Compound, System, Functional, Remark, "Standard Gibbs energy change (ΔG°, 25 °C) [kJ/mol]"
"the aqueous conversion of [Sc(C2O4)(H2O)5]⁺ (capped trigonal prismatic, singlet, ligand bound by 2 carboxyl O) to [Sc(C2O4)(H2O)4]⁺ (octahedral, singlet, ligand bound by 2 carboxyl O)", "balanced by liquid water; ligand, in any protonation state: oxalate", ωB97M-V/SMD//B3LYP-D4 with no outer waters, not checked against measurements, 5.1